Computed values

Within r2SCAN, Pt5Hg4 (space group I4/mmm, tetragonal) is found to have a density of 18.89 g cm⁻³, an E_compound − E_competing phases of 116 meV atom⁻¹, a cohesive energy per atom of 3.33 eV per atom and a DOS at the Fermi level of 0.36 per eV per atom.